| Crystal | Space group | System | Functional | Remark | Result |
|---|---|---|---|---|---|
| WNbS2Se2 | Amm2 | - | HSE06+D3(BJ) | - | density of states within about 0.4 eV of the Fermi energy 0.376 states/eV per atom |
| CaZnGa | P63/mmc | at 0.5 GPa | SevenNet-l3i5 (machine-learned potential) | - | lowest Γ-point phonon frequency excluding acoustic modes (imaginary reported as negative) -29.01 cm^-1 |
| MgHgS₂ | #122 | - | BLYP | - | direction-averaged hole mass mh (harmonic mean) 0.499 m₀ |
| Y₂HfO₃ | #139 | - | rMS-RPBEl | - | density of states within about 0.2 eV of the Fermi energy 0.344 states/eV per atom |
| YNiAs | P63mc | on the lattice of YPdAs | mBEEF | - | density of states within about 0.2 eV of the Fermi energy 0.317 states/eV per atom |
| Cs₂Rb₂BeAsP | #160 | biaxial ε∥ = +0.75%, (0001) plane | r²SCAN | without LO-TO splitting | top zone-centre optical mode 827 cm^-1 |
| MgNi₂Al | #194 | - | HSE06 | - | volume per atom 13.9 A^3/atom |
| BeZn₃Te₄ | #215 | biaxial ε∥ = +1.5%, (001) plane | TM | - | E(ε) − E(0) 3.027 meV per atom; average in-plane stress (σxx + σyy)/2 (tensile > 0) 0.987 GPa |
| PdCu₂ | #12 | +2.4% [100] uniaxial strain, lateral dimensions fixed | r²SCAN | without LO-TO splitting | top zone-centre optical mode 230 cm^-1 |
| Na₄SrP₂ | #166 | - | DD-r²SCANH | - | calculated direct band gap 2.010 eV |
| IrPSe | #198 | - | mBJ | - | direction-averaged hole mass mh (harmonic mean) 0.548 m₀ |
| Sc6Ga2O | Fm-3m | on the lattice of Sc6Al2O | PBEsol | - | density of states within about 0.2 eV of the Fermi energy 0.994 states/eV per atom |